First-principles data

## (001) calcium diiodide surface [Pnnm, no. 58], 9.1-Å-thick slab
r2SCAN meta-GGA results
E_vac − E_VBM: 6.52 eV